DFT results

Calculations on the bcc W(110) / 4 atomic planes of bcc Ta(110) / hcp Ru(0001) junction (bottom-up layer order, 5:5:6 surface meshes in the common cell, largest strain 2.7%, in-plane misorientation of close-packed rows 0° between layers 1 and 2 and 19° between layers 2 and 3) with LAK + Landauer transport (remark: the same calculation in r2SCAN missed its lab check on sharp joins of pure metals; an idealized interface) yield an area-normalized resistance of 2.41 fΩ m², a mean electron reflection probability for incidence from the lower W of 56.9 %, a mean reflection coefficient for electrons arriving from the top Ru layer of 83.0 % and a conductance per area from the Landauer formula of 0.2908 ×10¹⁵ S/m².